First-principles data

the reaction CH3CCH3* → CH3CCH2* + H* on Al/Cu-terminated η2-CuAl(001) (axes b < c < a) was studied in rev-vdW-DF2, where its C-H separation at the saddle point for the dissociating bond equals 1.48 Å, its magnitude of the imaginary vibrational wavenumber at the saddle point, slab kept rigid equals 866 cm-1, its q_ads(TS), net Bader charge equals -1.13 e and its ZPE correction to Ea,fwd equals -0.17 eV. OSn (P4/nmm) (litharge structure, in tension along [001], other stresses relaxed) was studied in r2SCAN+rVV10, where its transverse strain ε_[100] under an applied tensile strain of 13.8% equals -0.7 %, its transverse strain ε_[100] under an applied tensile strain of 15% equals -0.7 %, its transverse strain ε_[100] under an applied tensile strain of 17.5% equals -0.8 % and its transverse strain ε_[100] under an applied tensile strain of 20% equals -0.9 %. Within DFT (r2SCAN), polar orthorhombic (Pca21) HfO2 with Sc on 6.25% of the cation sites and Mo on 3.12% of the cation sites (σ = 0, single SQS configuration, Hf29Sc2MoO64) is found to have an average clamped static dielectric constant of 23.0, a static k value along the long a-axis at fixed strain of 19.8, a κ along b (static, fixed strain) of 25.1 and a κ along the polar axis c (static, fixed strain) of 24.2. Within r2SCAN+rVV10, vanadium (V, which isn't a vacancy) on Ga's site in zinc-blende GaSb (F-43m) is found to have a QTAIM charge of the V atom with the defect in the 0 charge state of 1.02 e and a QTAIM charge of the V atom with the defect in the -1 charge state of 0.93 e. a Si dangling bond (backed by three C) with added OH near the interface of SiO2 on the polar faces of 4H-SiC (model 2) (interface 1 (SiO2 on the silicon face, (0001), of 4H-SiC), 0.8 Å into the 4H-SiC) was studied in HISS (remark: one site in one model; the site was built around H, so may be tight; a lower structure may be missing; its depth differs with its charge; not checked against measurements), where its passivation reaction energy (negative if exothermic) exchanging atoms with O2 molecules and H2 molecules (Fermi level at mid-gap of 4H-SiC) equals -4.43 eV and its passivation reaction energy (negative if exothermic) from H2O, releasing 1/2 H2, Fermi level at mid-gap of 4H-SiC equals -1.67 eV. inward diffusion of F at the Ni/Si-terminated NiSi(111) surface (axes b < a < c, the most weakly bound atom of an adsorbed layer of 10.4 F atoms/nm² (8 per cell), with the others left on the surface, from its most stable site up to 2.15 Å deep to that 2.15 to 4.3 Å deep) was studied in BEEF-vdW on rescaled rev-vdW-DF2 geometries (remark: not checked against measurements; metastable, as a structure with another adatom moved lies lower; the saddle leads to a state with a displaced host atom; not the effective barrier, as the route passes a lower minimum that would trap the atom), where its energy of the saddle point relative to the starting site, without zero-point energy equals 0.25 eV. Within RPBE on r2SCAN geometries, indium in place of an tungsten atom in amorphous Ru46W28N26 (mean across local environments, one per site) (remark: not checked against measurements; a learned potential made the glass; some hops end in hardly any well; only 2 sites gave a value; sites were chosen for an easy hop of the host's atom) is found to have a barrier to jump into a neighbouring W vacancy of 1.68 eV. SiH3SiHSiH3 adsorbed on Si-terminated TaSi2(10-12) precovered with 17.7 Ta per nm² (lateral cell area: 1.53 nm²) was studied in rev-vdW-DF2 (remark: the layer has a lower arrangement that the search missed), where its net Bader charge of the adsorbate equals -0.86 e, its adsorption-induced work function change equals -0.12 eV and its highest-frequency harmonic mode of the adsorbate equals 2156 cm-1. the gas-phase ligand exchange Co(tmeda)Cl2 + Al(C2H5)3 → Co(tmeda)(C2H5)Cl + Al(C2H5)2Cl (tmeda: tetramethylethylenediamine) was studied in collision-limit rate theory on PW6B95-D3(BJ)//ωB97X-D3(BJ) (remark: not checked against measurements; no saddle was found, and the real rate may be far lower; a second search found a slower path, over a saddle), where its log10 k∞ at 100 °C (upper limit, k∞ in cm³ molecule⁻¹ s⁻¹) equals -13.1, its log10 k∞ at 200 °C (upper limit, k∞ in cm³ molecule⁻¹ s⁻¹) equals -12.2, its log10 k∞ at 300 °C (upper limit, k∞ in cm³ molecule⁻¹ s⁻¹) equals -11.6 and its log10 k∞ at 400 °C (upper limit, k∞ in cm³ molecule⁻¹ s⁻¹) equals -11.2. ZrCl4 adsorbed on GaN(10-10), with one NH2 on each top Ga and one H on each top N (coverage 1.01 per nm², intact) was studied in r2SCAN+rVV10, where its net Bader charge of the adsorbate equals -0.17 e and its adsorption-induced vacuum level shift equals 1.96 eV. Within HSE06 on r2SCAN geometries, Cl-doped α-Ga2O3 (R-3c) with 2.08% of the O sites substituted (1.3×10²¹ cm⁻³) (periodic dopants in charge state q = 0, undoped lattice parameters from r2SCAN, w/o SOC) (remark: this method missed its lab check) is found to have a calculated ΔEg (undoped host, same electron density, jellium background) of -0.138 eV, a m*e,opt of the undoped host at matched carrier density with jellium compensation of 0.411 mₑ and a Drude plasma frequency of the pristine host with the same electron concentration and a uniform compensating background of 2.08 eV. Within hybrid DFT (HSE06), a N_i center in 4H-CSi (4H polytype, charge state -1) (remark: from a small supercell, whose images affect the defect strongly) is found to have a 3rd shortest N–Si interatomic distance of 1.98 Å, a N–Si stretching force constant for the 3rd nearest Si atom of 0.8 eV/Å², a N–C distance to the 2nd nearest C atom of 2.34 Å, a N–C stretching force constant for the 2nd nearest C atom of 7.7 eV/Å², an interatomic distance r(N–Si) to the 4th closest Si atom of 2.44 Å and a N–Si stretching force constant for the 4th nearest Si atom of 1.8 eV/Å². Cl on O's site next to Mg on Zr's site in monoclinic ZrO2 (P21/c) (charge -2, spin 1/2, on the O site with 3 Zr at a mean 2.09 Å, about C1 symmetry, nucleus: Mg with 5 O at 1.97 to 2.25 Å and 1 Cl at 2.35 Å, part of the defect, 4.63 Å from the atom with the most spin) was studied in DD-PBE0 on HSE06 geometries (remark: the isotropic part lacks core polarization), where its isotropic HFCC of magnesium-25 equals 0.03 MHz and its b(²⁵Mg) = (A∥ − a)/2 equals -0.03 MHz. TS4 for the aqueous cleavage of the Zr-O bond in the Zr(OH)3-OZr(OH)3 cluster model of ZrO2 by HF (4 further explicit waters, etchant at 1 mol/L, a path on which the metal first binds the new group; at this point: Zr-O breaks) was studied in B3LYP-D4/C-PCM, where its d(Zr–O) for the bond to the leaving group equals 2.695 Å and its imaginary frequency (absolute value) equals 84 cm-1. Within RPBE on rescaled r2SCAN geometries, a free-standing 1.07 nm thick (001) film of TiSi2 (Cmcm) (6 atomic layers) is found to have a g(EF), electronic density of states per atom at the Fermi level of 0.307 states/(eV atom). Al2Pt (Fm-3m) (fluorite-type structure, at 2 GPa hydrostatic tension, shear on (001) along [110] with other stresses relaxed, stress and strain relative to the dilated state) was studied in DFT (r2SCAN), where its minimum phonon frequency over q-points commensurate with a small supercell at a shear strain of 10.5% (excluding acoustic modes at Γ, imaginary given as negative) equals 0.45 THz.